Simulation summary

PBEsol ΔSCF on r2SCAN+rVV10 geometries run on fluorinated α-Al2O3(1-102), with 8.2 terminal F and 8.2 bridging F per nm², surface F atom (bonded to Al; level with the surface's top heavy atom; one of 10 alike) (remark: its lab check passed, but had no case like this; the surface is metastable, as it has a lower form) finished: F 1s ionization potential (IP, relative to vacuum, aligned to one experimental line) = 692.70 eV
r2SCAN ΔSCF on r2SCAN+rVV10 geometries run on Si(100)-(2×1), with one Cl on each dimer atom, F atom (bonded to Si of the surface; 2.0 Å below the adsorbate-free surface's top heavy atom) of reacted XeF2 (split into Xe (with no bond to the surface) and 2 × F (on Si)), coverage 0.85 per nm² (remark: its lab check passed, but had no case like this; other products may be lower) finished: F 1s BE (vs. E_vac of the adsorbate-free surface, one-point calibration to experiment) = 691.08 eV
PBEsol ΔSCF on r2SCAN+rVV10 geometries run on bare monoclinic HfO2(-111), F atom (in C4F5; bonded to C, and to Hf of the surface) of reacted hexafluorobutadiene (split into C4F5 (on Hf and O) and F (on Hf)), coverage 0.76 per nm² (remark: its lab check passed, but had no case like this; other products may be lower) finished: F 1s BE (vs. E_vac of the adsorbate-free surface, one-point calibration to experiment) = 692.90 eV
HSE06 ΔSCF on r2SCAN+rVV10 geometries run on hydroxylated α-cristobalite SiO₂(101) (single silanols, 4.9 OH/nm²), F atom (bonded to B; F-B 1.37 Å; one of 2 alike) of intact adsorbed BF3, θ = 0.61 nm⁻² (remark: its lab check passed, but had no case like this) finished: F 1s BE (vs. E_vac of the adsorbate-free surface, one-point calibration to experiment) = 692.29 eV